Simulation summary

* monoclinic ordered MoSe0.5Te1.5 in Cm, #8, sheet, 2-layer: HSE06 hybrid DFT calculated band-gap energy 1.3 eV
* trigonal In2Pd2Sc(0001) in P-3m1, #164, 10.9 Å thick layer: WC electron work function 4.1 eV
* monoclinic ordered PtS0.5SeTe0.5 in Cm, #8, Sb substitutional on Te (site 2 of 2), 16.7% Sb substitution: r²SCAN+rVV10 near-Fermi-level density of states (DOS, window half-width ≈ 0.4 eV) 0.188 states/eV per atom
* tetragonal Pd6PtCr in P4/mmm, #123: HSE06 hybrid DFT near-Fermi-level density of states (DOS, window half-width ≈ 0.4 eV) 0.744 states/eV per atom, spin polarization around the Fermi energy 60.01 %, largest atomic spin magnetic moment 3.686 μB
* Ba2Au3AgGa4 in P-4m2, neutral Ga-on-Au antisite (5-fold site), 30-atom cell: DFT (PBEsol) near-Fermi-level density of states (DOS, window half-width ≈ 0.4 eV) 0.519 states/eV per atom
* Mg2Sc2Ir4B in I4/mmm, Sn substituting for Mg, 1 in 8: HSE06 hybrid DFT ΔE_sub 0.6 eV
* monoclinic Rh2SrAs2 in P21/c, #14, Y substitutional on Sr, 1-in-8 replacement: r2SCAN meta-GGA ΔE_sub 0.4 eV
* tetragonal AgZr2Se4 in I41/amd, #141, Li substitutional on Ag, 1-in-4 replacement: DFT (PBEsol) near-Fermi-level density of states (DOS, window half-width ≈ 0.4 eV) 0.430 states/eV per atom
* rhombohedral GaTi2C(11-20) in R-3m, #166, 7.6 Å thick layer: r2SCAN meta-GGA average distance from each atom to its closest neighbor 2.214 Å, vertical distance between the film's topmost and bottommost nuclei 6.035 Å, shortest nearest-neighbor distance 2.019 Å
* InHf4C2Sb, (11-20) film, with a thickness of about 8 Å, orientation given in the ordered crystal's own axes: HSE06 hybrid DFT electron work function 3.7 eV
* rhombohedral RuTa2ZrBa4O12 in R-3m, #166: BEEF-vdW (remark: doubtful: it includes the strain energy of another functional's geometry) formation energy -2.9 eV per atom
* monoclinic RuTi3Zr2N6(010) in C2/m, #12, 9.2 Å thick layer: SG4 electron work function 3.0 eV
* tetragonal Cu2SrAsSb in P4/nmm, #129: HISS near-Fermi-level density of states (DOS, window half-width ≈ 0.4 eV) 0.267 states/eV per atom
* orthorhombic GaFeV2(110) in Ama2, #40, 9.3 Å thick layer: HSE06 hybrid DFT near-Fermi-level density of states (DOS, window half-width ≈ 0.2 eV) 0.510 states/eV per atom
* monoclinic magnesium sesquicarbide in C2/m, #12: DFT-LDA calculated width of the largest electronic gap close to EF 1.585 eV, calculated E_LUMO − E_HOMO 1.585 eV
* orthorhombic ordered Cd0.2Hg0.8Te(100) in Imm2, #44, 4.6 Å thick layer: DFT (PBEsol) conduction band minimum below the vacuum level 3.6 eV
* orthorhombic PdRb2Cl3I in Amm2, #38: LAK (remark: doubtful) hole effective mass mh* harmonically averaged over directions 1.841 m₀
* monoclinic Mo3Nb2S7Se3 in Cm, #8, sheet, 2-layer: optB88-vdW near-Fermi-level density of states (DOS, window half-width ≈ 0.2 eV) 0.287 states/eV per atom
* tetragonal AlMnSi(110) in I4mm, #107, 10.6 Å thick layer: DFT (PBEsol) average distance from each atom to its closest neighbor 2.428 Å, vertical distance between the film's topmost and bottommost nuclei 8.624 Å, shortest nearest-neighbor distance 2.360 Å
* tetragonal Au3Pd12Mn in P4/mmm, #123, Cu substitutional on Pd (site 5 of 5), 1-in-24 replacement: PET-OMat-S (machine-learned potential) ΔE_sub -0.2 eV
* tetragonal Mg2SrH6 in P4/mmm, #123: GW (G0W0 from r²SCAN) calculated width of the largest electronic gap close to EF 4.799 eV, calculated E_LUMO − E_HOMO 4.799 eV
* MgCd3HgTe5 in Cm, (010) surface, 9.2 Å film: r2SCAN meta-GGA conduction band minimum below the vacuum level 3.8 eV
* trigonal TiSi2C3 in P3m1, #156: HSE06 hybrid DFT calculated Eg^dir 2.063 eV
* orthorhombic GaRh4La2As3 in C222, #21: r²SCAN+SOC near-Fermi-level density of states (DOS, window half-width ≈ 0.4 eV) 0.624 states/eV per atom